Computed values

reaction MoCl* + H* → Mo* + HCl* on Si-terminated hexagonal MoSi2(10-11)
functional: r²SCAN+rVV10//rev-vdW-DF2
remark: the same calculation in rev-vdW-DF2 missed its lab check; the saddle is mainly another motion than the bond's breaking; the top lies below the separated reactants or products
activation barrier with respect to the separately adsorbed reactants: 2.56 eV

reaction CH2CCH* + O* → CH2CC* + OH* on the Ir(211) surface
functional: optB88-vdW//rev-vdW-DF2
remark: the same calculation in rev-vdW-DF2 missed its lab check
activation barrier with respect to the separately adsorbed reactants: 1.81 eV

reaction NCHO* + O* → NCO* + OH* on the Cu(111) surface
functional: optB88-vdW//rev-vdW-DF2
remark: the same calculation in rev-vdW-DF2 missed its lab check
activation barrier with respect to the separately adsorbed reactants: 1.21 eV

reaction MoOF4* + B* → MoOF3* + BF* on the Mo(110) surface
functional: r²SCAN+rVV10//rev-vdW-DF2
remark: the same calculation in rev-vdW-DF2 missed its lab check
activation barrier with respect to the separately adsorbed reactants: 0.72 eV

reaction Ru(dmpd)2* + O* → Ru(dmpd)* + CH3C(CH2)CHC(CH2)(CH3)O* on Ru(10-15), dmpd: 2,4-dimethylpentadienyl
functional: optB88-vdW//rev-vdW-DF2
remark: the same calculation in rev-vdW-DF2 missed its lab check; a much lower path may exist; only an estimate, as no saddle converged
activation barrier with respect to the separately adsorbed reactants: 2.50 eV

reaction of adsorbed cyclo[CCCH2CHCHCHCH2CH] with adsorbed O to adsorbed cyclo[CCCH2CHCHCCH2CH] and OH on Rh(111)
functional: optB88-vdW//rev-vdW-DF2
remark: the same calculation in rev-vdW-DF2 missed its lab check
activation barrier with respect to the separately adsorbed reactants: 1.52 eV

W(OH)* + H* → W* + H2O* on the silicon-terminated (112) surface of tetragonal WSi2
functional: rev-vdW-DF2
remark: this method missed its lab check; the saddle is only one stage's, and another may be higher; DFT didn't follow the whole path
activation barrier with respect to the separately adsorbed reactants: 2.41 eV

reaction Ti(CH3CH(CH3)O)* + H* → Ti* + CH3CH(CH3)OH* on Al-terminated Al3Ti(110)
functional: optB88-vdW//rev-vdW-DF2
remark: the same calculation in rev-vdW-DF2 missed its lab check; only an estimate, as no saddle converged
activation barrier with respect to the separately adsorbed reactants: 2.23 eV

Al(CH3CH(CH2)CH3)3Cl* + TaCl4* → Al(CH3CH(CH2)CH3)2Cl* + Ta(CH3CH(CH2)CH3)Cl4* on the Al-terminated Al3Ta(110) surface
functional: rev-vdW-DF2
remark: this method missed its lab check; the program warned about an electronic state; the surface itself rearranges
activation barrier with respect to the separately adsorbed reactants: 2.09 eV

C6H6* + O* → cyclo[CCHCHCHCHCH]* + OH* on the W(110) surface
functional: RPBE//rev-vdW-DF2
activation barrier with respect to the separately adsorbed reactants: 1.58 eV

reaction TaCl5* + Si* → TaCl4* + SiCl* on Si-terminated TaSi2(10-12)
functional: RPBE//rev-vdW-DF2
remark: the barrier may be far too high, as the path may not begin at the reactant's lowest pose
activation barrier with respect to the separately adsorbed reactants: 1.01 eV

the reaction dmap* + O* → CH3N(CH2)CH2CH(CH3)O* + OH* on Ni(111), dmap: 1-dimethylamino-2-propoxide
functional: r²SCAN+rVV10//rev-vdW-DF2
remark: the same calculation in rev-vdW-DF2 missed its lab check
activation barrier with respect to the separately adsorbed reactants: 1.28 eV

elementary step Ni(CH3)Cl* + H* → NiCl* + CH4* on Al/Ni-terminated NiAl(110)
functional: RPBE//rev-vdW-DF2
remark: the saddle is only one stage's, and another may be higher; DFT didn't follow the whole path
activation barrier with respect to the separately adsorbed reactants: 0.32 eV

reaction Ti(NH2)(Cp)* + H* → Ti(NH2)* + CpH* on N/Ti-terminated TiN(100)
functional: rev-vdW-DF2
remark: this method missed its lab check; a lower minimum lies just before the saddle; only an estimate, as no saddle converged
activation barrier with respect to the separately adsorbed reactants: 2.34 eV

reaction between adsorbed CpTiCl3 and adsorbed AlI2 to form adsorbed CpTiCl2 and AlClI2 on γ-TiAl(110) with Al termination
functional: rev-vdW-DF2
remark: this method missed its lab check; the saddle is only one stage's, and another may be higher; DFT didn't follow the whole path; further bonds break past the saddle
activation barrier with respect to the separately adsorbed reactants: 0.22 eV

the reaction Al(N(CH3)2)2* + RhF6* → Al(N(CH3)2)2F* + RhF5* on Al/Rh-terminated RhAl(110)
functional: rev-vdW-DF2
remark: this method missed its lab check; the path may rise further; a lower minimum lies just before the saddle; only an estimate, as no saddle converged; further bonds break past the saddle; the top lies below the separated reactants or products
activation barrier with respect to the separately adsorbed reactants: -0.42 eV